Simulation summary

β-silicon nitride, silver-for-silicon substitution (AgSi), μ_tot(q = +1) = 4 μB, μ_tot(q = 0) = 3 μB by DD-r2SCAN (remark: the spin is unsure; such values missed their lab check) → vertical luminescence energy for conduction-band electron capture, initial defect charge +1 5.50 eV, vertical photoionisation energy for electron release from charge state 0 6.73 eV, vertical luminescence energy for valence-band hole capture, initial defect charge 0 0.22 eV, vertical optical ionization energy, hole to the valence band, initial charge state +1 1.45 eV
silicon (Si), cobalt interstitial adjacent to a carbon substitutional (Co_i–C_Si), charge 0, spin 1/2, about C2v symmetry, nucleus: Si with 4 Si at 2.33 to 2.40 Å and 1 Co at 2.34 Å, 2.34 Å from the atom with the most spin, mean of 2 alike by r2SCAN on HSE06 geometries → ∫(ρ↑ − ρ↓) dV over the atom's Voronoi cell 0.030 electrons
Cu (Fm-3m), C trapped at a vacancy, C next to 5 Cu, including the vacancy's formation, C taken from diamond by RPBE on rescaled r2SCAN geometries (remark: not checked against measurements) → E_sol (no ZPE) 3.46 eV
Mg-doped monoclinic HfO2 (P21/c) with Mg on 3.12% of cation sites and charge-compensating vacancies on 1.56% of O sites, Hf31MgO63 SQS supercell, one configuration, matched to the polar phase's (111) plane at -1% biaxial strain, own lowest-energy orientation by r2SCAN+rVV10 (remark: the monoclinic phase is strongly distorted) → mass density 9.886 g/cm3, effective frequency of the polar phonons 296 1/cm
GaAl7N8 (No. 8), ruthenium-for-gallium substitution (RuGa), alloy with ordered site occupancies by HSE (remark: less sure for a partly filled d or f shell; the host's gap may be too narrow) → trap level Et − Ev (+/2+) 0.79 eV, trap depth Ec − Et (+/2+) 4.44 eV, trap level Et − Ev (0/+) 2.76 eV, trap depth Ec − Et (0/+) 2.47 eV, trap level Et − Ev (−/0) 3.44 eV, trap depth Ec − Et (−/0) 1.79 eV
an isolated pair of neutral Se and Sr atoms, lowest electronic state found, spin-unrestricted by scalar-relativistic r2SCAN → ⟨S^2⟩ at 0.3 Å separation 0.00, ⟨S^2⟩ at 0.35 Å separation 0.00, ⟨S^2⟩ at 0.4 Å separation 0.50, ⟨S^2⟩ at 0.45 Å separation 0.00, ⟨S^2⟩ at 0.5 Å separation 0.00, ⟨S^2⟩ at 0.6 Å separation 2.00
polar orthorhombic ZrO2 (space group Pca2_1) with 6.25% of the cations replaced by Y and 6.25% by Ta, ε = +2% (biaxial), (001) film, Zr28Y2Ta2O64 SQS supercell, uniform P reversal, oxygen moving across the cation planes via a Pbcm structure by r²SCAN (remark: the same calculation in r2SCAN+rVV10 missed its lab check; real films switch at far lower fields) → intrinsic Ec from the steepest slope of the path (forward) 14.9 MV/cm, Ec (intrinsic, max. path slope, backward) 14.9 MV/cm
calcium-doped ZrO2 in the polar Pca2_1 phase, Ca on 3.12% of cation sites with compensating V_O on 1.56% of O sites, (111) layer under equibiaxial strain of +3%, one Zr31CaO63 special quasi-random cell, domain-wall-free switching with interchange of spacer and polar sublayers by DFT-LDA (remark: the same calculation in r2SCAN+rVV10 missed its lab check; real films switch at far lower fields) → intrinsic Ec from the steepest slope of the path (forward) 6.6 MV/cm, Ec (intrinsic, max. path slope, backward) 5.1 MV/cm
H-terminated Si(001)-(2×1) except at the reaction site, reaction Si2H6(g) → SiH3* + SiH3* (dissociative adsorption) at neighbouring atoms of two dimers in one row (bare Ge and bare Ge), 2.36 nm² slab cell by r2SCAN+rVV10 → R_Si–Ge (product, shorter of two bonds formed) 2.37 angstrom, r(Si-Ge) of the longer of the two newly formed bonds in the final state 2.38 angstrom
the gas-phase silylation SiHCl3 + SiHCl3 → Si2Cl6 + H2 by CCSD(T)//ωB97X-D3(BJ) (remark: not checked against measurements) → 298 K reaction enthalpy 18.6 kJ/mol
one added water molecule (whole or as two hydroxyls) in amorphous Ga-Zn oxide (Ga:Zn = 1:5), Fermi level at the conduction band minimum, against water vapour by HSE06 (relaxed in HSE06) (remark: a learned potential made the glass; not checked against measurements, and a related check on crystals missed; without dispersion) → standard deviation over sites beside voids of the formation energy (charge 0, as two hydroxyls) 0.32 eV, standard deviation over sites beside voids of the formation energy (charge 0, as a whole molecule) 0.28 eV
rutile (titania), gallium-for-titanium substitution (GaTi), charge -1, atom: Ti with 6 O at 1.90 to 2.05 Å, 3.5 Å from the defect by r2SCAN ΔSCF (remark: such values missed their lab check, which had only other elements) → Ti 2p core-level binding energy shift from the defect-free crystal -0.05 eV, Ti 2p initial-state CLS vs. defect-free bulk -0.09 eV, final-state contribution to the Ti 2p core-level shift relative to the perfect crystal 0.04 eV
zinc(II) oxide (ZnO), fluorine-for-oxygen substitution adjacent to a copper-for-zinc substitution (FO–CuZn), charge +1, spin 1/2, about Cs symmetry, nucleus: O with 4 Zn at 1.97 to 1.98 Å, 5.05 Å from the atom with the most spin by HSE → ¹⁷O A_iso -1.36 MHz, anisotropic ¹⁷O hyperfine coupling constant b (A∥ = a + 2b) -0.64 MHz, ¹⁷O CQ -0.41 MHz, η_EFG 0.08, ∫(ρ↑ − ρ↓) dV over the atom's Voronoi cell 0.003 electrons, PAW-sphere p spin population of the atom 0.003 electrons
the reaction SiH3SiH2* → SiH3* + SiH2* on Si-terminated TaSi2(10-12) by RPBE//rev-vdW-DF2 (remark: only an estimate, as no saddle converged) → activation energy from the adsorbed reactant 0.20 eV
a-HfO2 (6.7 OH/nm²), reaction O-[C5H13O2Si]* + Hf(NMe2)4 → O-Hf(NMe2)3* + [C5H13O2Si]NMe2* (Hf(NMe2)4 = tetrakis(dimethylamido)hafnium) at a full inhibitor layer of trimethoxy(propyl)silane (bound by Si(nPr)(OMe)3 + H* → SiC5H13O2* + CH4O; 2.5 per nm²), less one molecule per cell,, at a gas pressure of 10 Pa, in a 1.19 nm² simulation cell by transition-state theory on HSE06-D3(BJ)//r2SCAN+rVV10 (remark: not checked against measurements; a by-product's leaving isn't counted; from a constrained structure, not a true saddle; one patch of a glass that a learned potential made; other bonds change too; the product can fall back, so it assumes a further step that takes 1 s; the true top may be higher; with estimated vibrations) → base-10 logarithm of the per-site net rate in s⁻¹ at 150 °C, assuming no competing reactions -19.6, base-10 logarithm of the per-site net rate in s⁻¹ at 250 °C, assuming no competing reactions -19.8, base-10 logarithm of the per-site net rate in s⁻¹ at 350 °C, assuming no competing reactions -20.0
a-InGaZnO4 (low density, 5.53 g/cc), O atom (bonded to 1 In and 2 Ga; 3.30 Å from the defect) at interstitial H (charge +1; as a hydroxyl; nearest metals Zn at 2.4 Å, Zn at 2.4 Å, Zn at 2.4 Å, Ga at 2.4 Å and In at 2.7 Å) by HSE06 on r2SCAN geometries (remark: such values missed their lab check; a learned potential made the glass) → ¹⁷O quadrupole coupling C_Q (eQV_zz/h) 5.58 MHz
amorphous mixed oxide of indium, gallium and zinc in the atomic proportions 5:1:3, In atom (neighbours O at 2.11, 2.18, 2.18, 2.27 and 2.38 Å; H at 1.76 Å; nearest metal Zn at 2.98 Å; 1.76 Å from the defect) at interstitial H (charge -1; as H on metal; nearest metals In at 1.8 Å, Ga at 2.0 Å, Ga at 2.6 Å, Zn at 2.8 Å and In at 3.4 Å) by LAK ΔSCF on r2SCAN geometries (remark: not checked against measurements; a learned potential made the glass; usually not the lowest form at this charge; without the cell's charged background, about 0.2 eV higher per unit of positive charge) → In 3d core-level binding energy shift relative to the In average in the defect-free film -0.32 eV
the reaction CH2CCHC* → CHCCHC* + H* on Ir(111) by harmonic transition-state theory on r2SCAN+rVV10//rev-vdW-DF2 (remark: the same calculation in rev-vdW-DF2 missed its lab check on barriers) → log10(k1/s⁻¹), forward step, T = 200 °C 4.4, log10(k1/s⁻¹), forward step, T = 300 °C 5.9, log10(k1/s⁻¹), forward step, T = 400 °C 7.1, lg(k_rev/s⁻¹) at 300 °C, site-normalised, unit coverages 5.5
gaseous nPrOH⁺, doublet, cation of: 1-propanol by ωB97X-D3(BJ) → max Hirshfeld ρ_spin on one CH2 group 0.35, Hirshfeld spin population of the OH fragment 0.28
RhCl(PF3)2(ads) → RhCl(PF3)(ads) + PF3(ads) on Cl-covered Rh(111), initial Cl coverage 2.5 atoms nm⁻², simulation cell of 1.57 nm² in the surface plane by rev-vdW-DF2 (remark: this method missed its lab check on clean surfaces' barriers; it may split as it lands; no saddle, as the path falls straight to the products) → energy barrier of the proposed pathway from the adsorbed reactant 0.01 eV
gas-phase reaction CF → C + F by ωB97M-V//PBE0-D3(BJ) → ΔH_diss(298 K) of the bond 556.7 kJ/mol, reaction Gibbs energy, ΔrG, at T = 298 K and p = 1 bar 526 kJ/mol, reaction Gibbs energy, ΔrG, at T = 500 K and p = 1 bar 504 kJ/mol, reaction Gibbs energy, ΔrG, at T = 700 K and p = 1 bar 482 kJ/mol
amorphous In-Ga-Zn oxide (In:Ga:Zn = 2:2:1), mean spectrum of 8 random O atoms, defect-free, quenched sample 3, 1 eV broadening, energy scale calibrated to ZnO's measured peak by r2SCAN with half a core hole (remark: such values missed their lab check; a learned potential made the glass) → O K-edge XANES onset energy at σ = 0.25 Mb 531.58 eV, normalized first moment of the O K-edge XAS spectrum over 528–548 eV 538.64 eV, position of the 1st of 2 absorption peaks at the O K edge 533.6 eV, E_peak (O K-edge XAS, 2nd of 2 peaks) 538.2 eV
gaseous AlH(NMe2)2⁺, doublet, cation of: bis(dimethylamido)hydridoaluminium by ωB97X-D3(BJ) → ZPE 4.667 eV
amorphous SiO2 with 4.1 OH per nm², band of the scissor of CH2 bonded to C and N (mixed with the antisymmetric deformation of CH3 bonded to C; the lower in wavenumber of 2 such; one mode per cell) at the reacting site before the step O-H* + O-Hf(NEtMe)3* → (O)2Hf(NEtMe)2* + HNEtMe (earlier: Hf(NEtMe)4 binds at O-H and loses NEtMe as HNEtMe), 1.5 nm² cell by GGA-PBEsol (remark: such values missed their lab check in r2SCAN+rVV10; one small patch, and a learned potential made the glass) → harmonic vibrational frequency 1392 1/cm
CH3CH(CH3)O adsorbed on W(110) by optB88-vdW//rev-vdW-DF2 (remark: the same calculation in rev-vdW-DF2 missed its lab check) → reaction energy to form it from the gases CH4, H2O and H2 0.20 eV
V/1H-NbS2 monolayer with one upper-face S monovacancy (one V atom, no substrate), landing site for approach from below by rev-vdW-DF2 (remark: the same calculation in r2SCAN+rVV10 missed its lab check) → Δz from the sheet mid-plane (positive upward) -2.12 angstrom
gaseous Pd(allyl)(NH2)⁺, doublet, cation of: (allyl)(amido)palladium by ωB97X-D3(BJ) → shortest center-to-ligand Pd-C distance 2.086 angstrom, longest Pd–C distance from the central atom to a ligand 2.176 angstrom, palladium–nitrogen distance 2.015 angstrom, N-Pd-allyl angle 141 degrees
wurtzite AlN with B on 4.17% of the cation sites, (0001) film at +2% biaxial strain, one quasi-random Al46B2N48 cell by r²SCAN (remark: the same calculation in r2SCAN+rVV10 missed its lab check) → εxx^∞ (x ⊥ c) 4.28, out-of-plane optical dielectric constant (parallel to c) 4.42
RP Ba2ZrO4, +2% biaxially strained (001) film, P42/ncm structure, axes as in the high-symmetry RP parent cell, a ≤ b by DFT-LDA (remark: not checked against measurements) → lattice parameter along the a axis 4.224 angstrom, b 4.224 angstrom, lattice constant c 13.007 angstrom, cell volume per formula unit 116.03 Å3, average bond angle at the anions bridging octahedra 175.2 °
Fe + Co system (two neutral atoms in free space), putative electronic ground state by scalar-relativistic r2SCAN → ΔE from the lowest to the next-lowest electronic configuration found at R = 1.5 Å 0.47 eV, ΔE from the lowest to the next-lowest electronic configuration found at R = 1.6 Å 0.77 eV, ΔE from the lowest to the next-lowest electronic configuration found at R = 1.8 Å 0.24 eV, ΔE from the lowest to the next-lowest electronic configuration found at R = 2 Å 0.16 eV
amorphous In-Zn oxide (In:Zn = 1:3), Zn atom (bonded to 4 O at 1.91 to 2.04 Å), defect-free, quenched sample 4 by r2SCAN with semicore states (remark: such values missed their lab check; a learned potential made the glass) → zinc-67 quadrupolar coupling C_Q -14.5 MHz
tantalum mononitride (TaN) (No. 187), WC structure, sheared on the (10-11) plane in the [-12-10] direction, all other stresses zero by RPBE → Cauchy shear stress τ under 1.4% shear deformation 2.98 GPa, Cauchy shear stress τ under 3.5% shear deformation 7.49 GPa, Cauchy shear stress τ under 7% shear deformation 14.9 GPa, Cauchy shear stress τ under 10.5% shear deformation 21.1 GPa, Cauchy shear stress τ under 14% shear deformation 25.6 GPa, Cauchy shear stress τ under 17.5% shear deformation 27.1 GPa